First-principles data

[ωB97X-D3(BJ)] gaseous NbPhCl4⁻, doublet, anion of: tetrachloro(phenyl)niobium: max. bond angle Cl-Nb-Cl = 179 °